Task: estimate the r2SCAN molecular dynamics result for the recoil ejection of MoCl from the surface of Cl/Mo(100) at a coverage of 5.1 atoms/nm² (recoil of 8.187 eV along the outward normal given to the entire MoCl group with the ligands it shares with neighbours, 9 Mo–Mo and 1 Cl–Mo surface bonds, Mo 2.12 Å beneath the top atom, cell area 0.79 nm², 0 K, one trajectory).
Answer: normal translational energy of MoCl at t = 176.04 fs 0.81 eV and normal translational energy of MoCl at t = 229.62 fs 0.48 eV